{"formula": "P-4m2 Si3Ge doped with 1.5×10²¹ cm⁻³ Bi (4.17% of the Si sites)", "case": "ordered alloy, periodic array of neutral dopants, site beside 2 Si and 2 Ge, at the undoped r2SCAN lattice, site symmetry mm2, no spin-orbit coupling", "xc": "r2SCAN", "remark": "the same calculation in HSE06 missed its lab check; another form is close in energy, and other methods may prefer it", "theoretical band-gap change ΔEg for jellium electron doping of the pure host to the same carrier concentration [eV]": -0.006}